At the PBEsol level, a neutral N interstitial in Pt$_9$TiHf$_2$ (P4/mmm, tetragonal) (24-atom simulation cell, with respect to the elemental phases) shows a formation energy of 2.40 eV.

According to vdW-DF-cx, a neutral vacant Rb site (10-fold site) in AuRb$_5$O$_2$Po (P4/mmm, tetragonal) (36-atom simulation cell, with respect to the elemental phases) (remark: doubtful: it includes the strain energy of another functional's geometry) has a formation energy of 2.43 eV.